Calculated properties

Crystal  Case  Theory  Remark  Result
substitution equilibrium [Ge(C₃H₂O₄)(OH)₄]²⁻ + C₃H₄O₄ ⇄ [Ge(C₃H₂O₄)₂(OH)₂]²⁻ + 2 H₂O in aqueous medium  ligand, in any protonation state: malonate  r²SCAN-D4/SMD//B3LYP-D4 with 12 explicit outer waters  not checked against measurements, and ωB97M-V/SMD's mean absolute error on binding constants is 2.5 log units; a species often fell apart among outer waters  log K_eq at 25 °C 8.7
α-SiO₂ (cristobalite) (101) with 4.9 surface Si-CH₃ moieties per nm²  etch step (*O)3Si(CH3) + HF(g) + NH3(g) → (*O)2SiF(CH3) + *OH + NH3(g) (HF breaking the Si-O back bond, with NH3 as the proton's relay), A_cell = 1.63 nm²  r²SCAN+rVV10  -  change in perpendicular dipole moment per cell from the starting surface to the end of the step (positive towards the vacuum, any evolved gas removed) -0.17 e Å